Calculated properties

Task: estimate the HSE06 (partly with r2SCAN force constants) + T-matrix and Boltzmann transport result for O on C's site in C (Fd-3m) (charge -1, 1 unpaired electron, no free-carrier scattering) (remark: the same calculation in r2SCAN missed its lab check on dopants that give free carriers; leaves out scattering by the defect's spin or reorientation; rough, as its spin state depends on the k-points).
Answer: κph (T = 300 K, n_def = 1 × 10¹⁷ cm⁻³) 2600 W m-1 K-1, lattice thermal conductivity (LTC) with 1 × 10^18 defects/cm^3 at room temperature 2450 W m-1 K-1, lattice thermal conductivity (LTC) with 1 × 10^19 defects/cm^3 at room temperature 1750 W m-1 K-1, lattice thermal conductivity κL (300 K, 1e20 defects/cm³) 774 W m-1 K-1 and κL at room temperature with 1 × 10²¹ defects/cm³ 290 W m-1 K-1

Task: estimate the PBEsol (partly with r2SCAN force constants) + T-matrix and Boltzmann transport result for Sn on Al's site in zinc-blende AlP (F-43m) (charge +1, no free-carrier scattering) (remark: the same calculation in r2SCAN missed its lab check on dopants that give free carriers; the defect's scattering is probably a little low).
Answer: κph (T = 300 K, n_def = 1 × 10¹⁷ cm⁻³) 82.2 W m-1 K-1, lattice thermal conductivity (LTC) with 1 × 10^18 defects/cm^3 at room temperature 78.9 W m-1 K-1, lattice thermal conductivity (LTC) with 1 × 10^19 defects/cm^3 at room temperature 64.9 W m-1 K-1, lattice thermal conductivity κL (300 K, 1e20 defects/cm³) 39.1 W m-1 K-1 and κL at room temperature with 1 × 10²¹ defects/cm³ 14.5 W m-1 K-1

Q: What does r2SCAN + T-matrix and Boltzmann transport give for the point defect La_Ga in zinc-blende GaP (charge-neutral) (remark: this method missed its lab check; rough, as an atom is too loosely held to be harmonic)?
A: The κph (T = 300 K, n_def = 1 × 10¹⁷ cm⁻³) is 103 W m-1 K-1, the lattice thermal conductivity (LTC) with 1 × 10^18 defects/cm^3 at room temperature is 97.1 W m-1 K-1, the lattice thermal conductivity (LTC) with 1 × 10^19 defects/cm^3 at room temperature is 68.1 W m-1 K-1, the lattice thermal conductivity κL (300 K, 1e20 defects/cm³) is 27.9 W m-1 K-1 and the κL at room temperature with 1 × 10²¹ defects/cm³ is 8.53 W m-1 K-1.

Q: What does r2SCAN + T-matrix and Boltzmann transport give for the point defect P_i in diamond-cubic Ge (Fd-3m) (+1 charge state, excluding phonon scattering by free carriers) (remark: this method missed its lab check on dopants that give free carriers)?
A: The κph (T = 300 K, n_def = 1 × 10¹⁷ cm⁻³) is 59.9 W m-1 K-1, the lattice thermal conductivity (LTC) with 1 × 10^18 defects/cm^3 at room temperature is 56.4 W m-1 K-1, the lattice thermal conductivity (LTC) with 1 × 10^19 defects/cm^3 at room temperature is 43.2 W m-1 K-1 and the lattice thermal conductivity κL (300 K, 1e20 defects/cm³) is 20.8 W m-1 K-1.

Q: What does PBEsol (partly with r2SCAN force constants) + T-matrix and Boltzmann transport give for As on Al's site in wurtzite AlN (P63mc) (charge -2, As relaxed off the site, no free-carrier scattering, 1e20 defects/cm³) (remark: the same calculation in r2SCAN missed its lab check on dopants that give free carriers; the defect's scattering is probably a little low; from a small supercell, whose images affect the defect strongly)?
A: The in-plane (⊥ c) lattice thermal conductivity at room temperature is 80.8 W m-1 K-1 and the c-axis lattice thermal conductivity κL at room temperature is 85.3 W m-1 K-1.

Task: estimate the r2SCAN + T-matrix and Boltzmann transport result for the point defect Ge_In in bixbyite In2O3 (1 × 10²⁰ cm⁻³ defects in the +1 charge state on S6 indium sites, excluding phonon scattering by free carriers) (remark: this method missed its lab check on dopants that give free carriers; the defect's scattering is probably a little low).
Answer: κL (300 K, boundary MFP 20 nm) 3.64 W m-1 K-1, κL (300 K, boundary MFP 100 nm) 6.08 W m-1 K-1 and κL (300 K, boundary MFP 1000 nm) 10.3 W m-1 K-1

Task: estimate the r2SCAN + T-matrix and Boltzmann transport result for the point defect C_B in zinc-blende BP (F-43m) (neutral charge state with 1 unpaired electron) (remark: this method missed its lab check; leaves out scattering by the defect's spin or reorientation; sensitive to a small gap between the defect's levels).
Answer: κph (T = 300 K, n_def = 1 × 10¹⁷ cm⁻³) 473 W m-1 K-1, lattice thermal conductivity (LTC) with 1 × 10^18 defects/cm^3 at room temperature 472 W m-1 K-1, lattice thermal conductivity (LTC) with 1 × 10^19 defects/cm^3 at room temperature 465 W m-1 K-1, lattice thermal conductivity κL (300 K, 1e20 defects/cm³) 406 W m-1 K-1 and κL at room temperature with 1 × 10²¹ defects/cm³ 225 W m-1 K-1

Q: What does PBEsol (partly with r2SCAN force constants) + T-matrix and Boltzmann transport give for the point defect Na_i in zinc-blende Ge0.5Si0.5 (ordered model, q = +1, n_def = 1×10²⁰ cm⁻³, without phonon-carrier scattering) (remark: the same calculation in r2SCAN missed its lab check on dopants that give free carriers; the real, disordered material conducts heat much less well)?
A: The phonon thermal conductivity at room temperature including only the defect's force-constant perturbation and not its mass is 76.4 W m-1 K-1.

Q: What does PBEsol (partly with r2SCAN force constants) + T-matrix and Boltzmann transport give for the point defect Ni_i in cubic BAs (F-43m) (charge q = 0, n_def = 1×10²⁰ cm⁻³) (remark: the same calculation in r2SCAN missed its lab check)?
A: The κL (300 K, boundary MFP 20 nm) is 20.8 W m-1 K-1, the κL (300 K, boundary MFP 100 nm) is 64.4 W m-1 K-1 and the κL (300 K, boundary MFP 1000 nm) is 139 W m-1 K-1.

Q: What does HSE06 (partly with r2SCAN force constants) + T-matrix and Boltzmann transport give for the point defect Al_Si in 3C-SiC (defect charge -1, concentration 1e20 cm⁻³, carrier-phonon scattering not included) (remark: the same calculation in r2SCAN missed its lab check on dopants that give free carriers)?
A: The κ_lat at room temperature with the defects modeled as pure mass disorder is 540 W m-1 K-1.

Q: What does r2SCAN + T-matrix and Boltzmann transport give for the point defect Cu_In in cubic InP (F-43m) (defect charge -2, concentration 1e20 cm⁻³, carrier-phonon scattering not included) (remark: this method missed its lab check on dopants that give free carriers; the defect's scattering is probably a little low; the change in the bonds probably reaches beyond the atoms calculated)?
A: The κL (300 K, defect IFC perturbation only) is 43.5 W m-1 K-1.

Task: estimate the r2SCAN + Boltzmann transport (3- and 4-phonon and isotope scattering) result for wurtzite BeO (P63mc) (averaged over directions) (remark: not checked against measurements).
Answer: κL (300 K, boundary MFP 20 nm) 55.0 W m-1 K-1, κL (300 K, boundary MFP 100 nm) 155 W m-1 K-1 and κL (300 K, boundary MFP 1000 nm) 292 W m-1 K-1

Q: What does HSE06 (partly with r2SCAN force constants) + T-matrix and Boltzmann transport give for the point defect Bi_As in zinc-blende GaAs (charge-neutral) (remark: the same calculation in r2SCAN missed its lab check)?
A: The κph (T = 300 K, n_def = 1 × 10¹⁷ cm⁻³) is 46.1 W m-1 K-1, the lattice thermal conductivity (LTC) with 1 × 10^18 defects/cm^3 at room temperature is 45.1 W m-1 K-1, the lattice thermal conductivity (LTC) with 1 × 10^19 defects/cm^3 at room temperature is 39.5 W m-1 K-1, the lattice thermal conductivity κL (300 K, 1e20 defects/cm³) is 25.6 W m-1 K-1 and the κL at room temperature with 1 × 10²¹ defects/cm³ is 10.6 W m-1 K-1.

Q: What does PBEsol (partly with r2SCAN force constants) + T-matrix and Boltzmann transport give for the point defect C_As in B3 AlAs (defect charge -1, concentration 1e20 cm⁻³, carrier-phonon scattering not included) (remark: the same calculation in r2SCAN missed its lab check on dopants that give free carriers; the defect's scattering is probably a little low)?
A: The κL (300 K, boundary MFP 20 nm) is 5.91 W m-1 K-1, the κL (300 K, boundary MFP 100 nm) is 12.3 W m-1 K-1 and the κL (300 K, boundary MFP 1000 nm) is 24.5 W m-1 K-1.

Task: estimate the PBEsol (partly with r2SCAN force constants) + T-matrix and Boltzmann transport result for the point defect Mg_i in cubic BN (defect charge +2, concentration 1e20 cm⁻³, carrier-phonon scattering not included) (remark: the same calculation in r2SCAN missed its lab check on dopants that give free carriers; the defect's scattering is probably a little low; from a small supercell, whose images affect the defect strongly).
Answer: phonon thermal conductivity at room temperature including only the defect's force-constant perturbation and not its mass 336 W m-1 K-1

Q: What does PBEsol (partly with r2SCAN force constants) + T-matrix and Boltzmann transport give for the point defect Mg_Si in beta-Si3N4 (charge state -2, free-carrier scattering neglected, defect concentration 1 × 10²⁰ cm⁻³, directionally averaged) (remark: the same calculation in r2SCAN missed its lab check on dopants that give free carriers; the defect's scattering is probably a little low; this method makes the pure crystal's conductivity far too high)?
A: The κL (300 K, defect IFC perturbation only) is 82.9 W m-1 K-1.

Task: estimate the r2SCAN + T-matrix and Boltzmann transport result for the point defect Fe_Zn in ZnInGaO4 (R3m) (ordered structure, charge state +2, 4 unpaired electrons, phonon-carrier scattering neglected, defect concentration 1×10²⁰ cm⁻³, directionally averaged) (remark: this method missed its lab check on dopants that give free carriers; the defect's scattering is probably a little low; leaves out scattering by the defect's spin or reorientation; the real, disordered material conducts heat much less well).
Answer: κL (300 K, boundary MFP 20 nm) 5.03 W m-1 K-1, κL (300 K, boundary MFP 100 nm) 8.55 W m-1 K-1 and κL (300 K, boundary MFP 1000 nm) 14.4 W m-1 K-1

Task: estimate the HSE06 (partly with r2SCAN force constants) + T-matrix and Boltzmann transport result for the point defect Ti_Hf in baddeleyite-type HfO2 (defect charge q = 0, n_def = 1 × 10^20 cm^-3, orientation-averaged) (remark: the same calculation in r2SCAN missed its lab check; the host's anharmonic force constants fit less well than usual).
Answer: κL (300 K, boundary MFP 20 nm) 5.06 W m-1 K-1, κL (300 K, boundary MFP 100 nm) 7.79 W m-1 K-1 and κL (300 K, boundary MFP 1000 nm) 10.8 W m-1 K-1

Task: estimate the PBEsol (partly with r2SCAN force constants) + T-matrix and Boltzmann transport result for W on Ga's site in β-Ga2O3 (C2/m) (octahedral Ga site, charge +3, no free-carrier scattering, averaged over directions) (remark: the same calculation in r2SCAN missed its lab check on dopants that give free carriers; the defect's scattering is probably a little low; the change in the bonds probably reaches beyond the atoms calculated).
Answer: κph (T = 300 K, n_def = 1 × 10¹⁷ cm⁻³) 16.9 W m-1 K-1, lattice thermal conductivity (LTC) with 1 × 10^18 defects/cm^3 at room temperature 16.8 W m-1 K-1, lattice thermal conductivity (LTC) with 1 × 10^19 defects/cm^3 at room temperature 15.3 W m-1 K-1, lattice thermal conductivity κL (300 K, 1e20 defects/cm³) 9.98 W m-1 K-1 and κL at room temperature with 1 × 10²¹ defects/cm³ 4.34 W m-1 K-1

Q: What does HSE06 (partly with r2SCAN force constants) + T-matrix and Boltzmann transport give for the point defect S_Si in diamond cubic Si (Fd-3m) (charge state +1, 1 unpaired electron, free-carrier scattering neglected, defect concentration 1 × 10²⁰ cm⁻³) (remark: the same calculation in r2SCAN missed its lab check on dopants that give free carriers; leaves out scattering by the defect's spin or reorientation; from a small supercell, whose images affect the defect strongly)?
A: The κ_lat at room temperature with the defects modeled as pure mass disorder is 172 W m-1 K-1 and the κL (300 K, defect IFC perturbation only) is 65.7 W m-1 K-1.

Task: estimate the r2SCAN + T-matrix and Boltzmann transport result for the point defect As_Mg in rock-salt MgO (defect charge +3, concentration 1e20 cm⁻³, carrier-phonon scattering not included) (remark: this method missed its lab check on dopants that give free carriers; the defect's scattering is probably a little low).
Answer: κL (300 K, defect IFC perturbation only) 43.3 W m-1 K-1

Task: estimate the HSE06 (partly with r2SCAN force constants) + T-matrix and Boltzmann transport result for the point defect Li_Al in alpha-Al2O3 (charge state -2, free-carrier scattering neglected, defect concentration 1 × 10²⁰ cm⁻³, directionally averaged) (remark: the same calculation in r2SCAN missed its lab check on dopants that give free carriers).
Answer: κ_lat at room temperature with the defects modeled as pure mass disorder 36.3 W m-1 K-1

Q: What does r2SCAN + T-matrix and Boltzmann transport give for the point defect Rh_Ga in alpha-GaN (charge state +2, free-carrier scattering neglected, defect concentration 1 × 10²⁰ cm⁻³, directionally averaged) (remark: this method missed its lab check on dopants that give free carriers)?
A: The κ_lat at room temperature with the defects modeled as pure mass disorder is 190 W m-1 K-1.